Within HSE06 on r2SCAN geometries, an In atom (with a share of the trapped electrons; neighbours O at 2.07, 2.14, 2.16 and 2.21 Å; nearest metal Ga at 2.68 Å; 2.1 Å from the defect) at an O vacancy holding one H (charge -1; as H on metal; the missing O was bonded to 1 In and 2 Ga; nearest metals Ga at 1.8 Å, Ga at 1.8 Å, In at 2.1 Å, Ga at 3.6 Å and Ga at 3.6 Å) in amorphous In-Ga-Zn oxide (In:Ga:Zn = 2:3:1) (remark: such values missed their lab check, which had only other elements; a learned potential made the glass; it may ionize in a larger cell; metals trap two of the electrons, and in HSE06 such forms are almost never as stable as charge +1) is found to have a ¹¹⁵In nuclear quadrupole coupling constant (C_Q) of 363 MHz and an electric-field-gradient (EFG) asymmetry η of 0.08. Within rev-vdW-DF2//r2SCAN+rVV10, the reaction Cl(surface) + 1/2 F2(g) → F(surface) + 1/2 Cl2(g) on partially F-substituted Si(111):Cl (one Cl per top Si atom, 7.8 Cl nm⁻² exchanged for F) (periodic surface cell, 1.15 nm² in area) (remark: r2SCAN+rVV10 missed its lab check on metals) is found to have a mean ΔE_rxn from zero up to this coverage of -1.97 eV.